{"compound": "anatase (titanium dioxide)", "system": "uniaxially strained by +1% along [001]", "method": "GFN1-xTB (tight binding)", "strain energy per atom [meV atom⁻¹]": 0.235, "uniaxial normal stress (compression negative) [GPa]": 0.762}
{"compound": "ordered Sc0.5In0.5N", "space_group": "No. 12", "system": "(001) biaxial strain, ε = -2%", "method": "PET-MAD-S 1.6 (machine-learned potential)", "strain energy per atom [meV atom⁻¹]": 12.99, "average in-plane stress (σxx + σyy)/2 (tensile > 0) [GPa]": -8.930}